| Crystal | Symmetry | System | Theory | Remark | Net spin moment of the cell [μB] | Largest spin moment on one atom [μB] |
|---|---|---|---|---|---|---|
| InLaSr2Te4 | No. 10 | neutral lanthanum on the strontium site (site 1 of 2), supercell of 32 atoms | PBEsol | doubtful | 0.301 | 0.025 |